Computed values

ωB97M-V/SMD//B3LYP-D4 predicts that the second transition state in the aqueous cleavage of the Ge-H bond of Ge(GeH3)2(OH)-H (a cluster model of germanium) by HF2⁻ (3 further explicit waters, etchant at 1 mol/L, associative path; at this point: Ge-H breaks and H transfer) has a Ge-H WBO (bond to leaving group) of 0.35, an IAO atomic charge at the Ge centre of 0.83 e and an IAO partial charge of the leaving hydrogen atom of -0.27 e.
ωB97M-V/SMD//B3LYP-D4 gives the intermediate in the aqueous cleavage of the Ge-H bond of Ge(GeH3)(OH)2-H (a cluster model of germanium) by HF (3 further explicit waters, etchant at 1 mol/L, associative path; at this point: adduct) a Ge-H WBO (bond to leaving group) of 0.90, an IAO atomic charge at the Ge centre of 1.04 e, an IAO partial charge of the leaving hydrogen atom of -0.12 e and a Ge-F Wiberg bond order (new bond) of 0.30.
ωB97M-V/SMD//B3LYP-D4 predicts that the transition state in the aqueous oxidation of the Ge-H bond of Ge(SiH3)3-H (a cluster model of SiGe) by H2O2 (3 further explicit waters, etchant at 1 mol/L, one-step oxidation; at this point: Ge-O forms, H-O forms, Ge-H breaks, O-O breaks and 4 H transfers) (remark: probably too high, as this functional overestimates saddles with a long O-O bond) has a Ge-H WBO (bond to leaving group) of 0.60, an IAO atomic charge at the Ge centre of -0.09 e, an IAO partial charge of the leaving hydrogen atom of 0.07 e and a Wiberg bond index (WBI) for the incipient Ge–O bond of 0.13.
ωB97M-V/SMD//B3LYP-D4 predicts that the intermediate in the aqueous cleavage of the Ge-H bond of Ge(GeH3)(OH)2-H (a cluster model of germanium) by water (3 further explicit waters, in pure water, associative path; at this point: adduct) has a Ge-H WBO (bond to leaving group) of 0.89, an IAO atomic charge at the Ge centre of 1.02 e and an IAO partial charge of the leaving hydrogen atom of -0.14 e.